First-principles data

Formula, System, Theory, Remark, Result
amorphous InGaZnO4 of low density (5.53 g/cm³), "Zn atom (bonded to 3 O and 1 H; to 4 O without the defect; 1.83 Å from the defect) at interstitial H (charge -1; as H on metal; nearest metals Ga at 1.7 Å, Zn at 1.8 Å, Zn at 2.1 Å, Zn at 3.3 Å and Ga at 3.7 Å)", HSE06 on r²SCAN geometries, such values missed their lab check; a learned potential made the glass; usually not the lowest form at this charge; includes a lasting rearrangement of the glass, ⁶⁷Zn quadrupolar coupling constant C_Q 30.9 MHz
amorphous indium gallium zinc oxide with an atomic ratio of In:Ga:Zn = 1:3:6, "Zn atom (bonded to 4 O; to 3 O without the defect; 2.91 Å from the defect) at interstitial H (charge -1; as a hydroxyl; nearest metals Zn at 2.4 Å, Zn at 2.4 Å, In at 2.6 Å, Zn at 2.7 Å and Zn at 2.7 Å)", HSE06 on r²SCAN geometries, "such values missed their lab check; a learned potential made the glass; metals trap two of the electrons, and in HSE06 such forms are almost never as stable as charge +1", ⁶⁷Zn quadrupolar coupling constant C_Q 23.8 MHz
"indium zinc oxide (amorphous, 1 In per 3 Zn)", "Zn atom (bonded to 5 O; to 4 O without the defect; 2.91 Å from the defect) at an O vacancy (charge +2; the missing O was bonded to 1 In and 4 Zn; nearest metals Zn at 2.0 Å, Zn at 2.0 Å, In at 2.3 Å, Zn at 2.8 Å and Zn at 2.9 Å)", r²SCAN, "such values missed their lab check; a learned potential made the glass; the sign means little, as η is near 1", ⁶⁷Zn quadrupolar coupling constant C_Q -16.9 MHz; quadrupolar asymmetry 1
amorphous indium gallium zinc oxide with an atomic ratio of In:Ga:Zn = 1:1:4, "Zn atom (bonded to 4 O; 2.17 Å from the defect) at an O vacancy (charge 0; the missing O was bonded to 1 Ga and 3 Zn; nearest metals Zn at 1.5 Å, Ga at 1.6 Å, Zn at 2.2 Å, Zn at 2.6 Å and Zn at 2.8 Å)", HSE06 on r²SCAN geometries, such values missed their lab check; a learned potential made the glass; includes a lasting rearrangement of the glass, ⁶⁷Zn quadrupolar coupling constant C_Q -25.8 MHz
amorphous indium gallium zinc oxide with an atomic ratio of In:Ga:Zn = 1:3:2, "Zn atom (bonded to 4 O; 3.84 Å from the defect) at interstitial H (charge -1; as a hydroxyl; nearest metals Ga at 2.4 Å, Zn at 2.6 Å, In at 3.0 Å, Ga at 3.1 Å and Zn at 3.3 Å)", r²SCAN, "such values missed their lab check; a learned potential made the glass; metals trap two of the electrons, and in HSE06 such forms are almost never as stable as charge +1; includes a lasting rearrangement of the glass", ⁶⁷Zn quadrupolar coupling constant C_Q 21.1 MHz; quadrupolar asymmetry 0.58